First-principles data

RuRhAl4 in Cmmm
functional: mBEEF
density of states N(E) averaged over approximately EF ± 0.2 eV: 0.516 states/eV per atom

monoclinic LaZr7Si8 in Cm, no. 8
functional: PBEsol
formation enthalpy: -0.92 eV atom⁻¹